Simulation summary

DFT (PBEsol) gives the (110) surface of NbWMo3 (space group I4mm) (6.7 Å film) a density of states within about 0.2 eV of the Fermi level of 1.034 states/eV per atom.
HSE06 hybrid DFT predicts that the (100) surface of Au8Sn (space group I4/mmm) (8.8 Å film) has a density of states within about 0.2 eV of the Fermi level of 0.251 states/eV per atom.
r2SCAN meta-GGA predicts that BiSc2Se (space group #166) has a volume of 23.6 Å³ per atom.
MACE-MPA-0+D3(BJ) (machine-learned potential) predicts that Sr2Ba2PBr5 (space group #71) has a shear modulus (Hill average) of 15.06 GPa, a Young's modulus (Hill average) of 38.63 GPa, a highest zone-centre vibration of the computed cell of 214.7 cm⁻¹, a Poisson's ratio (Hill average) of 0.283, a longitudinal speed of sound in a polycrystal of 3.449 km/s and a transverse speed of sound in a polycrystal of 1.898 km/s.